r²SCAN+rVV10 gives cobalt cluster (n = 5) on a monolayer MoTe2 support (lowest-lying isomer found, unreacted with the support) (remark: this method missed its lab check; an atom lies within the surface; rests on an intact structure that is metastable against reacting with the surface) a per-atom atomisation energy of the adsorbed cluster into gas-phase atoms, leaving the clean slab of 2.89 eV.